Calculated properties

## gaseous NbCl5(SMe2), name: pentachloro(dimethyl sulfide)niobium
binary-encounter-Bethe (BEB) theory on Hartree-Fock orbitals with an ωB97M-V threshold results
remark: not checked against measurements
total electron-impact ionization cross section at 70 eV: 27.5 Å²
total electron-impact ionization cross section at 100 eV: 26.6 Å²
total electron-impact ionization cross section at 200 eV: 20.8 Å²
total electron-impact ionization cross section at 500 eV: 12.0 Å²
total electron-impact ionization cross section at 1000 eV: 7.24 Å²

## amorphous In-Ga-Zn oxide (In:Ga:Zn = 2:3:1), Ga atom (bonded to 4 O; 3.82 Å from the defect) at interstitial H (charge -1; as H on metal; nearest metals Zn at 1.6 Å, Zn at 1.8 Å, In at 2.6 Å, Ga at 3.1 Å and Ga at 3.4 Å)
DFT-r2SCAN results
remark: not checked against measurements; a learned potential made the glass; usually not the lowest form at this charge; includes a lasting rearrangement of the glass; without the cell's charged background, about 0.2 eV higher per unit of positive charge; with the core hole its sign may differ
initial-state Ga 1s core-level shift (CLS) from the mean Ga binding energy in the defect-free film: -0.46 eV
Ga 1s binding energy shift without final-state effects, relative to the same atom in the absence of the defect: -0.02 eV

## N-on-O substitutional defect near the amorphous Al₂O₃/amorphous InGaZnO₄ heterointerface, 6.6 Å into the amorphous InGaZnO4 from interface 2, at a site bonded to 2 Ga + 1 In + 1 Zn, Fermi level at the VBM of amorphous InGaZnO4, against N2 molecules and O2 molecules
DFT-HSE06 results
remark: one site in one model; includes a wider rearrangement of the stack; not converged with the cell's size; its depth differs with its charge; not checked against measurements
formation energy of the +1 charge state: 2.97 eV

## 4H-SiC (space group P63mc), Sc on Si's site next to a vacancy of C, 4H polytype, charge -2, spin 1/2, on the hexagonal site of C and the quasi-cubic site of Si, about Cs symmetry, nucleus: Si with 4 C at 1.87 to 1.89 Å, 5.83 Å from the atom with the most spin, mean of 2 alike
r²SCAN on HSE06 geometries results
remark: rough, as it's sensitive to the k-mesh; the isotropic part lacks core polarization
A_iso(²⁹Si): -9.96 MHz
²⁹Si anisotropic hyperfine parameter b (with A∥ = a + 2b): -0.33 MHz